Compound  Space group  Case  Theory  Remark  Vacuum work function [eV]  expt.
TaFeP  Pnma  (001) surface, 13.7 Å film  PBEsol  doubtful  4.25  -
ordered TaAs<sub>0.5</sub>P<sub>0.5</sub>(0 1 0) surface  Imm2  5.0 Å thick film  LDA  -  4.75  -
SrAlGe  -  (11-20)-cut slab, ≈11-Å-thick layer with the outermost Al substituted by Ga, indices in the ordered crystal's lattice basis  r2SCAN  -  3.78  -
Ag<sub>3</sub>O<sub>4</sub>(0 1 0) surface  P2<sub>1</sub>/c  13.8 Å thick film  PBE+D3(BJ)  -  6.10  -
FeB-type HfSi(1 0 0) surface  -  13.7 Å thick film  rev-vdW-DF2  -  3.15  -
B1 HfN(0 0 1) surface  -  9.1 Å thick film  r2SCAN+D3(BJ)-ATM  -  2.30  HfN (Fm-3m): work function 3.7 eV
Zr<sub>2</sub>Ir(1 0 1) surface  I4/mcm  8.5 Å thick film  LDA  -  3.46  -
SrCa<sub>5</sub>(1 0 0) surface  C2/m  9.7 Å thick film  PBEsol  -  1.56  -
HfZrSi2  Pmc21  (010) surface, 5.3 Å film  PBEsol  -  4.04  -
ordered Ta<sub>0.5</sub>Nb<sub>0.5</sub>C(11-20) surface  P-6m2  3.7 Å thick film  PBE  -  3.97  -
Mo2AsP  Pmn21  (100) surface, 8.2 Å film  WC  -  4.25  -
Al(0 0 1) surface  -  6.0 Å thick film  LDA  -  4.58  work function 4.41 eV (fcc, (001) face)
NiCu(11-20) surface  P-6m2  6.2 Å thick film  PBEsol  -  4.65  -
CoWP  Pnma  (010) surface, 7.5 Å film  PBE  -  4.81  -
B2 IrGa(1 1 0) surface  -  8.7 Å thick film  PBE  -  5.05  -
face-centered cubic Ti(1 1 0) surface  -  8.6 Å thick film  PW91  -  3.33  Ti (P63/mmc): work function 4.33 eV (clean surface in vacuum)